Calculated properties

With r²SCAN, we obtain for missing O atom near the interface of a HfO2 film on Si(001) (5.2 Å into the amorphous HfO2 from interface 2, the lower (001) face of Si against HfO2, at a site bonded to 3 Hf, Fermi level at the VBM of Si, against O2 molecules) (remark: one site in one model; not checked against measurements) a ΔE_f, charge state +1 of 5.99 eV and a ΔE_f, charge state 0 of 6.94 eV. With r²SCAN+rVV10, we obtain for the reaction [C7H17NO2Si]H* + Hf(NMe2)4 → [C7H17NO2Si]Hf(NMe2)3* + HNMe2 (Hf(NMe2)4 = tetrakis(dimethylamido)hafnium) at a full inhibitor layer of (3-aminopropyl)triethoxysilane (bound by APTES + H* → SiC7H18NO2* + C2H6O; 1.4 per nm²), less one molecule per cell, on amorphous SiO2 with 4.1 OH per nm² (1.45 nm² cell) (remark: not checked against measurements; one patch of a glass that a learned potential made; the slab has a lower form) a transition-state energy relative to the separated reactants of -0.36 eV. With r²SCAN, we obtain for wurtzite AlN containing 33.3 at.% gadolinium relative to total cations ((0001) film, +3% epitaxial strain, one Al32Gd16N48 SQS supercell) (remark: not checked against measurements) a √(C_33^D/ρ) of 6.81 km/s. With rev-vdW-DF2, we obtain for the elementary step CH2CH* → C2H2* + H* at the Hf/N-terminated (100) surface of HfN (remark: not checked against measurements; the program warned about an electronic state) a reaction energy with each species adsorbed separately of 0.36 eV. With transition-state theory on HSE06-D3(BJ)//r²SCAN+rVV10, we obtain for the reaction Ru(C6H6)(chd) → C12H13Ru* + H* (by C-H scission, and then H2O leaves to the gas, taking the surface's OH with it; Ru(C6H6)(chd) = (benzene)(1,3-cyclohexadiene)ruthenium) on Cu2O(100) with 5.6 bridging OH per nm² (a model of copper's native oxide) (1.43 nm² cell, gas at 10 Pa) (remark: r2SCAN+rVV10 missed its lab check on sticking probabilities; a lower path may exist) an E_a(from adsorbed state, 250 °C) in the Arrhenius rate law of 1.56 eV, a log10[k(250 °C)/s⁻¹] for the adsorbed precursor state reacting of -1.8, a log10 of the rate constant of the reverse reaction in s⁻¹ at 250 °C of -0.9 and a base-10 logarithm of the reactive sticking coefficient, 250 °C of -10.0. Calculations on the recoil ejection of SiCl from the surface of H-capped Si(111) (one H per first-layer Si) functionalized with 0.9 Cl per nm² by displacement of H (single 9.622 eV recoil event, entire SiCl fragment knocked perpendicularly away from the surface, initially held by 3 Si–Si bonds with its Si atom 2.09 Å lower than the highest atom, lateral cell area 1.15 nm², 0 K) with r²SCAN molecular dynamics yield a net spin moment inside the atomic spheres of the SiCl at 126.26 fs of 0.30 Bohr magnetons. Calculations on the reaction Rh(acac)3* → Rh(CH3C(O)CHC(CH2)O)(acac)2* + H* on Rh(111) precovered with 3.8 NH per nm² (1.57 nm² cell, acac: acetylacetonate) with harmonic transition-state theory on optB88-vdW//rev-vdW-DF2 (remark: the same calculation in rev-vdW-DF2 missed its lab check on clean surfaces' barriers; may be too fast, as any rise to the separated fragments isn't counted) yield a 200 °C forward rate constant, log10(k/s⁻¹) of 8.5, a 300 °C forward rate constant, log10(k/s⁻¹) of 9.4 and a 400 °C forward rate constant, log10(k/s⁻¹) of 10.1. With RPBE ΔSCF on r²SCAN+rVV10 geometries, we obtain for an N atom (in C6H19N2Si, which has no bond to the surface; bonded to 2 C and Si) of reacted SiMe2(NMe2)2 (turned into C6H19N2Si (with H from the slab, with no bond to the surface)) on O-terminated TiN(111) (1 ML of O on the sites of the next N layer, with H on one third of the O atoms) (surface coverage 1.08 nm⁻²) (remark: its lab check passed, but had no case like this; an idealized termination; other products may be lower; the hole is probably overscreened in this small cell; a charge-transfer final state, so the main line may lie higher) a N 1s core-electron binding energy (CEBE) from E_F on a scale anchored to one measured line of 400.56 eV and a XPS chemical shift of N 1s from the substrate component of 3.34 eV.